crystal & space group & method & remark & energy of formation [eV per atom] & measured \\
\hline
Ba1 Nb1 O6 Pb1 Sc1 & R3, #146 & HSE06 & doubtful & -2.85 & - \\
Ga1 Ni3 & Fm-3m, #225 & LAK & - & -0.15 & - \\
Bi2 Pd1 Zr6 & P-62m, #189 & rev-vdW-DF2 & doubtful: it includes the strain energy of another functional's geometry & -0.42 & - \\
Ni1 Se3 Sn1 & C2/m, #12 & vdW-DF & doubtful: it includes the strain energy of another functional's geometry & -0.12 & - \\
Bi2 Se1 & P-3m1, #164 & LDA & doubtful: it includes the strain energy of another functional's geometry & -0.18 & - \\
F2 Nb1 O8 Sn2 V1 & Cm, #8 & GGA-PBEsol & - & -2.23 & - \\
ordered Ge0.5Sn0.5OBr & P4mm, #99 & r2SCAN+rVV10 & - & -1.07 & - \\
LiUFe4As4 & Cmmm & PET-OMat-S (machine-learned potential) & - & -0.30 & - \\
Co1 Ni1 Re6 & P-6m2, #187 & SCAN & doubtful: it includes the strain energy of another functional's geometry & 0.10 & - \\
Pb2Sb2S3Po2 & P-3m1 & optB88-vdW & - & -0.41 & - \\
Ge1 Ni3 S4 & Pmm2, #25 & r2SCAN+rVV10 & - & -0.42 & - \\
As1 Pa1 Te1 & P4/nmm, #129 & HSE06 & doubtful: it includes the strain energy of another functional's geometry & -0.97 & - \\
Ga1 In1 Ni1 O6 Sc1 & R3, #146 & LDA & doubtful: it includes the strain energy of another functional's geometry & -2.20 & - \\
Ni7CuIn4 & P-6m2 & r²SCAN & - & -0.01 & - \\
Mn2 Ni2 Pd1 Pt1 & P4/mmm, #123 & SCAN & doubtful: it includes the strain energy of another functional's geometry & -0.27 & - \\
ordered In0.8Al0.2P0.2Sb0.8 & R3m, #160 & HSE06 & doubtful: it includes the strain energy of another functional's geometry & -0.24 & - \\
Sc4ZrCd5 & P4/mmm & r²SCAN & - & -0.29 & - \\
Re3 S4 Se2 & P3m1, #156 & LDA & doubtful: it includes the strain energy of another functional's geometry & -0.32 & - \\
Ga2 Se6 Zn3 & R3, #146 & r²SCAN & - & -0.77 & - \\
Br6 Mn1 Ru1 & C2/m, #12 & rev-vdW-DF2 & - & -0.64 & - \\
BaSnCl4 & P4/mmm & RPA@r2SCAN & - & -1.98 & - \\
tantalum disulfide (TaS2) & P21/c, #14 & SevenNet-l3i5 (machine-learned potential) & - & -0.89 & TaS2 (phase not stated): formation enthalpy = -84.6 kcal/mol, or -1.22 eV/atom (298 K) \\
Sr3Mg2Ag2P4 & P-3m1 & GGA-PBEsol & - & -0.87 & - \\
Al5 Ni4 & P-1, #2 & HSE06 & - & -0.58 & - \\